Simulation summary

formula  case  method  remark  result
bare amorphous HfO2  reaction Mo(PhEt)2 → Mo(PhEt)* + PhEt (Mo(PhEt)2 = bis(ethylbenzene)molybdenum), 1.19 nm² cell  optB88-vdW//r²SCAN+rVV10  r2SCAN+rVV10 missed its lab check on barriers; a higher saddle may lie on the way; a lower path may exist; an unconfirmed saddle; crowded by its periodic images; one patch of a glass that a learned potential made  activation barrier (from the adsorbed state) 1.68 eV
non-crystalline Si₃N₄ with areal densities of 4.3 F and 4.3 NH per square nanometre  reaction F* + Hf(MeCp)2Me(OMe) → OMe* + Hf(MeCp)2MeF (Hf(MeCp)2Me(OMe) = methoxo(methyl)bis(methylcyclopentadienyl)hafnium), 1.16 nm² surface unit cell  ωB97M-V//r²SCAN+rVV10  r2SCAN+rVV10 missed its lab check on barriers; a higher saddle may lie on the way; its edge-sharing tetrahedra may be unusually reactive; one patch of a glass that a learned potential made; the slab has a lower form  activation barrier (from the adsorbed state) 0.98 eV; transition-state energy (relative to the separated reactants) -0.17 eV
pristine (100) surface of TiN  reaction Ru(tmm)(CO)3 → Ru(tmm)(CO)2* + CO* (Ru(tmm)(CO)3 = tricarbonyl(trimethylenemethane)ruthenium) at a full inhibitor layer of acetone (bound by acetone → C3H5O* + ½ H2; 3.4 per nm²), 1.78 nm² surface unit cell  optB88-vdW//r²SCAN+rVV10  not checked against measurements; from a constrained structure, not a true saddle; its electronic state is in doubt  activation barrier (from the adsorbed state) 1.44 eV
hydrogen-passivated Si₀.₅Ge₀.₅(100)-(2×1) surface with a single H on every dimer atom  reaction Ge-H* + HfCp(NMe2)3 → Ge-Hf(C5H5)(NMe2)2* + HNMe2 (HfCp(NMe2)3 = (cyclopentadienyl)tris(dimethylamido)hafnium), 1.22 nm² surface unit cell  optB88-vdW//r²SCAN+rVV10  r2SCAN+rVV10 missed its lab check on barriers; one random arrangement of the alloy  activation barrier (from the adsorbed state) 0.28 eV; transition-state energy (relative to the separated reactants) -0.59 eV
bare Ru(10-10)  reaction Hf(NMe2)4 → C8H23HfN4* + H* (by C-H scission; Hf(NMe2)4 = tetrakis(dimethylamido)hafnium) at a full inhibitor layer of (dimethylamino)trimethylsilane (bound by SiMe3(NMe2) → SiC5H14N* + ½ H2; 2.2 per nm²), 0.92 nm² cell  optB88-vdW//r²SCAN+rVV10  not checked against measurements; crowded by its periodic images; its electronic state is in doubt; r2SCAN+rVV10's magnetism here may be an artefact  activation barrier (from the adsorbed state) 0.98 eV
bare W(110) slab  reaction C11H19O2* + H2 → Hthd + H* at a full inhibitor layer of 2,2,6,6-tetramethyl-3,5-heptanedione (enol) (bound by Hthd → C11H19O2* + ½ H2; 1.3 per nm²), 1.48 nm² surface unit cell  RPBE//r²SCAN+rVV10  r2SCAN+rVV10 missed its lab check on layers' densities and losses  activation barrier (from the adsorbed state) 0.79 eV; transition-state energy (relative to the separated reactants) 0.82 eV; largest barrier from a minimum on the path itself 1.80 eV; reaction energy (from the separated reactants to the adsorbed products) 0.36 eV; reaction energy (from the separated reactants to the separated products) -0.36 eV; desorption energy of the gaseous product -0.72 eV
Si(100)-(2×1), with one OH and one H on each dimer, and every OH on the same side of the row  reaction Ru(dmbd)(CO)3 → Ru(dmbd)(CO)2* + CO (Ru(dmbd)(CO)3 = tricarbonyl(2,3-dimethylbutadiene)ruthenium), 1.18 nm² cell  rev-vdW-DF2//r²SCAN+rVV10  r2SCAN+rVV10 missed its lab check on barriers  activation barrier (from the adsorbed state) 1.71 eV; transition-state energy (relative to the separated reactants) 1.08 eV
hydroxylated monoclinic ZrO2(-111), with 4.5 bridging OH per nm², carrying the product of O-H* + Mo(NMe2)4 → O-Mo(NMe2)3* + HNMe2  reaction Mo(NMe2)3* + H2 → MoH(NMe2)2* + HNMe2 (with further changes of bonds), 1.33 nm² cell  rev-vdW-DF2//r²SCAN+rVV10  not checked against measurements; a barrierless path may exist; a bond of the adsorbed molecule is much longer than in the gas; includes a rearrangement of the surface; the precursor's own reaction is doubtful  activation barrier (from the adsorbed state) 0.96 eV
disordered RuO₂ layer on Ru(0001), with 3.8 OH per nm² (a model of ruthenium's native oxide)  reaction hexyne → C6H10* (in which the surface's O-H bond parts; hexyne = 3-hexyne), 1.57 nm² surface unit cell  RPBE//r²SCAN+rVV10  r2SCAN+rVV10 missed its lab check on barriers; its electronic state is in doubt; one patch of a glass that a learned potential made; the saddle covers only part of the step  activation barrier (from the adsorbed state) 0.26 eV; transition-state energy (relative to the separated reactants) 0.94 eV
clean Ge(100)-p(2×2) with buckled dimers  reaction Si3H8 → SiH2(SiH3)* + SiH3*, 1.28 nm² surface unit cell  rev-vdW-DF2//r²SCAN+rVV10  r2SCAN+rVV10 missed its lab check on barriers; a lower path may exist  activation barrier (from the adsorbed state) 0.87 eV; transition-state energy (relative to the separated reactants) 0.28 eV
(101) face of α-cristobalite (SiO₂) bearing 4.9 OCH₃ groups per square nanometer  reaction RuO4 → RuO4* (with its Ru=O added across a bond of the surface's Si, which opens), 1.63 nm² surface unit cell  rev-vdW-DF2//r²SCAN+rVV10  r2SCAN+rVV10 missed its lab check on barriers  activation barrier (from the adsorbed state) 1.96 eV; transition-state energy (relative to the separated reactants) 1.62 eV
bare Cu(100) slab  reaction [C6H6N]* + Ru(EtCp)2 → EtCp* + [C6H6N]Ru(EtCp) (Ru(EtCp)2 = bis(ethylcyclopentadienyl)ruthenium) at a full inhibitor layer of aniline (bound by aniline → C6H6N* + ½ H2; 3.9 per nm²), 1.01 nm² surface unit cell  r²SCAN+rVV10  not checked against measurements; a higher saddle may lie on the way; a surface atom is drawn up, over an unknown barrier; an inhibitor lifts off the surface, over an unknown barrier; crowded by its periodic images; from a constrained structure, not a true saddle; the true top may be higher  activation barrier (from the adsorbed state) 4.46 eV
a-Al₂O₃ (7.2 OH/nm²)  reaction C6H12BO3* + H* → C6H13BO3 at a full inhibitor layer of pinacolborane (bound by HBpin + H* → BC6H12O2* + H2; 2.7 per nm²), 1.11 nm² surface unit cell  optB88-vdW//r²SCAN+rVV10  r2SCAN+rVV10 missed its lab check on layers' densities and losses; one patch of a glass that a learned potential made; the slab has a lower form  activation barrier 0.64 eV; reaction energy (to the adsorbed products) 0.50 eV; reaction energy (to the separated products) 1.63 eV; desorption energy of the gaseous product 1.13 eV
hydroxylated rutile-type SnO₂(110) with 4.7 μ1-OH and 4.7 μ2-OH per nm²  reaction O-H* + RuO4 → O-RuO3(OH)*, 1.29 nm² surface unit cell  HSE06-D3(BJ)//r²SCAN+rVV10  r2SCAN+rVV10 missed its lab check on barriers; sensitive to the slab's thickness  activation barrier (from the adsorbed state) 1.22 eV; transition-state energy (relative to the separated reactants) 0.70 eV
amorphous WO3 with 4.1 OH per nm² (a model of tungsten's native oxide)  reaction C6H11O* + H* → C6H12O at a full inhibitor layer of 3-hexyne (bound by hexyne + H* → C6H11*; 2.7 per nm²), 1.46 nm² cell  r²SCAN+rVV10  this method missed its lab check on layers' densities and losses; one patch of a glass that a learned potential made  activation barrier 1.87 eV; reaction energy (to the adsorbed products) 0.57 eV; reaction energy (to the separated products) 2.13 eV; desorption energy of the gaseous product 1.55 eV
wurtzite CoO(0001) with 5.7 bridging OH per nm² (a model of cobalt's native oxide)  reaction Mo(C6H6)2 → Mo(C6H6)* + C6H6, 1.40 nm² cell  r²SCAN+rVV10  this method missed its lab check on barriers; a lower path may exist  activation barrier (from the adsorbed state) 0.99 eV
bare Co(0001) slab  reaction C2H3O2* + H2 → AcOH + H* at a full inhibitor layer of acetic acid (bound by AcOH → C2H3O2* + ½ H2; 6.8 per nm²), 1.47 nm² surface unit cell  r²SCAN+rVV10  this method missed its lab check on layers' densities and losses; includes a rearrangement of the surface  activation barrier (from the adsorbed state) 0.28 eV